DFT results

[PET-MAD-S 1.6 (machine-learned potential)] BHf4In2N (space group No. 164), (10-10) face, 5.8 Å slab: surface energy = 2.11 J/m2
[DFT (PBEsol)] Ga2Rh2Sr (space group No. 70), (010) face, 7.8 Å slab: surface energy = 1.43 J/m2
[optB86b-vdW] GaMg3 (space group No. 221), (311) face, 11.7 Å slab (remark: doubtful: it includes the strain energy of another functional's geometry): surface energy = 0.84 J/m2
[HSE06 hybrid DFT] Ca2LaN2 (space group No. 166), (11-20) face, 7.4 Å slab (remark: doubtful: it includes the strain energy of another functional's geometry): surface energy = 0.82 J/m2
[optB86b-vdW] AsIrSb (space group No. 14), (110) face, 8.5 Å slab (remark: doubtful: it includes the strain energy of another functional's geometry): surface energy = 1.77 J/m2
[DFT (PBEsol)] CoCuPt2 (space group No. 160), (11-20) face, 8.0 Å slab: surface energy = 2.30 J/m2
[HSE06 hybrid DFT] SbVO4 (space group P21/c), (001) surface, 10.3 Å film (remark: not the ground state; doubtful: it includes the strain energy of another functional's geometry): surface energy = 1.38 J/m2
[MACE-MPA-0 (machine-learned potential)] AgIn4Rh5 (space group No. 123), (101) face, 6.2 Å slab: surface energy = 1.64 J/m2
[DFT-LDA] InMgNi (space group No. 62), (100) face, 12.8 Å slab (remark: doubtful: it includes the strain energy of another functional's geometry): surface energy = 1.42 J/m2
[DFT-LDA] CoLaOP (space group No. 129), (100) face, 5.8 Å slab (remark: doubtful: it includes the strain energy of another functional's geometry): surface energy = 1.33 J/m2
[DFT (PBEsol)] MoPt4Rh4 (space group No. 139), (100) face, 8.2 Å slab: surface energy = 2.75 J/m2
[optB88-vdW] Al2Co3Mo3 (space group No. 155), (10-10) face, 6.0 Å slab (remark: doubtful: it includes the strain energy of another functional's geometry): surface energy = 2.41 J/m2